Computed values

[HSE06-D3(BJ)] SiO2(101) (α-cristobalite, 4.9 NH2/nm²), band of the Si-N stretch of NH2 bonded to Si (mixed with the motion of the slab's own bonds; 7 modes per cell) at the reacting site before the step N-H* + HfCl4 → N-HfCl3* + HCl, 1.6 nm² cell (remark: such values missed their lab check in r2SCAN+rVV10; one of several forms of this termination): intensity-weighted centroid of the harmonic frequencies = 907 cm⁻¹
[r2SCAN+rVV10] surface-hydroxylated α-Al2O3(0001) with bridge-bonded OH at an areal density of 15.3 nm⁻², band of the symmetric C-H stretch of CH3 bonded to Si (3 modes per cell) at the reacting site before the step O-SiMe3* + AlMe3 → O-AlMe2* + SiMe4 (earlier: SiMe3(NMe2) binds at O-H and loses NMe2 as HNMe2), 1.4 nm² cell (remark: such values missed their lab check in r2SCAN+rVV10): intensity-weighted centroid of the harmonic frequencies = 2998 cm⁻¹, anharmonic vibrational frequency in the Morse approximation = 2870 cm⁻¹, harmonic frequency with H replaced by D = 2154 cm⁻¹
[PBEsol] Si(001)-(2×1):H surface (termination intact outside the sites involved), band of the wag of GeH2 bonded to two Ge (mixed with the bend of SiH bonded to Ge and two Si; one mode per cell) at the reacting site after the step Ge2H6(g) → Ge2H5* + H* (at the two atoms of one dimer (bare Si and bare Ge)), 2.4 nm² cell (remark: the product may have lower forms): ω_harm = 575 cm⁻¹
[rev-vdW-DF2] bare GaN(10-10), band of the antisymmetric Ga-N stretch of N bonded to three Ga and Si (the higher in wavenumber of 2 such; one mode per cell) at the reacting site after the step SiMe3(NMe2) → SiMe3* + NMe2*, 1.0 nm² cell (remark: the product may have lower forms): ω_harm = 574 cm⁻¹